PdLaP in #187 | rev-vdW-DF2 | V/N 20.9 Å^3/atom
Al8CdCaO14 in #5, uniaxial strain ∥ [010]: +0.75% | HISS | calculated band gap 6.15 eV
stannite HgCu2SiTe4 in #121, uniaxial strain ∥ [100]: +1.6% | r2SCAN meta-GGA | minimum optical phonon frequency ω_min at the Γ point (imaginary modes negative) 35.74 cm-1
ZrHf3 in #65 | PET-OMat-S (machine-learned potential) | minimum optical phonon frequency ω_min at the Γ point (imaginary modes negative) 51.92 cm-1
beta-As2Te3 | BEEF-vdW | minimum optical phonon frequency ω_min at the Γ point (imaginary modes negative) -37.01 cm-1
Mg3SSe2 in Immm | r2SCAN meta-GGA | V/N 19.5 Å^3/atom
GaBP2 in #156, biaxial ε∥ = +3%, (0001) plane | PET-OMAD-S+D3(BJ) (machine-learned potential) | V/N 15.9 Å^3/atom
W4TaHf in #65 | r2SCAN meta-GGA | V/N 16.9 Å^3/atom
Mg3Zn3S2Te3Se in Cm, -2% uniaxial strain along [010] | r2SCAN meta-GGA | ε(0) 8.6
AlGa4P2N2Sb in #44 | WC (remark: doubtful: it includes the strain energy of another functional's geometry) | E_f -0.25 eV per atom
Ca2SrSSe2 in #71, biaxial ε∥ = -1.2%, (001) plane | DD-RSH-CAM+SOC | calculated band gap 3.49 eV
WHfSi in #62 | PET-OMAD-S (machine-learned potential) | bulk modulus K 193 GPa